Simulation summary

Formula, Symmetry, System, Method, Remark, Result
YTiZr, P3m1, -, DFT (r2SCAN), -, atomic volume 24 Å³/atom
cubic MoNi2, No. 227, -, DFT (PBEsol), -, D(E) averaged from about 0.2 eV below to about 0.2 eV above E_F 1.326 states/eV per atom; G_VRH 130.4 GPa; Young's modulus (Voigt–Reuss–Hill average) 337.0 GPa; C11 437.4 GPa; C12 187.1 GPa; C44 134.0 GPa
trigonal RuTa3W2, No. 156, -, hybrid DFT (HSE06), doubtful: it includes the strain energy of another functional's geometry, heat of formation -0.2 eV/atom
La2PtAuZn4, Amm2, -, hybrid DFT (HSE06), -, calculated bandgap energy 0.0 eV
tetragonal Cu2GeMgTe4, No. 121, -, TPSSh, doubtful, calculated lowest direct bandgap 0.768 eV
cubic CuPdTi6, No. 200, -, DFT (PBEsol), -, K_0 140 GPa
orthorhombic Cd2Mg2S3Se, No. 25, -, mBJ, -, electron effective mass m* 0.28 mₑ
cubic BaSnSr, No. 216, -, TASK, -, calculated lowest direct bandgap 1.031 eV
tetragonal O5SSc2Sr3, No. 123, biaxially strained by +2.25% in the (001) plane, hybrid DFT (HSE06), -, calculated bandgap energy 4.5 eV
trigonal BaMgO8Si2Zn2, No. 147, -, hybrid DFT (HSE06), -, calculated lowest direct bandgap 5.613 eV
rhombohedral BaCuIrNi, No. 160, "(0001) in-plane biaxial strain of +1.6%, no out-of-plane cell relaxation", DFT (LDA), -, "D(E) averaged from about 0.2 eV below to about 0.2 eV above E_F 0.828 states/eV per atom; mean magnitude of the group velocity on the Fermi surface 2.112 10⁵ m/s; energy difference ΔE with respect to the unstrained lattice 10.50 meV atom⁻¹; average in-plane normal stress (+ tensile, − compressive) 5.145 GPa"
NaLi2S9, Imm2, -, DFT (PBEsol), -, heat of formation -0.5 eV/atom
6H-CSi, -, at 7.5 gigapascals, DFT (r2SCAN), -, volume strain ε_V -3.059 %
orthorhombic FeRuY2Zn, No. 44, -, DFT (r2SCAN), -, D(E) averaged from about 0.2 eV below to about 0.2 eV above E_F 0.646 states/eV per atom; near-E_F spin polarization -8.47 %; highest spin moment of any atom 2.595 μB
rhombohedral AlAs3In4P2, No. 160, -, PET-OMat-S (machine-learned potential), -, atomic volume 27 Å³/atom
Cu2Al2SeS3, C2, -, MACE-MPA-0 (machine-learned potential), -, atomic volume 20 Å³/atom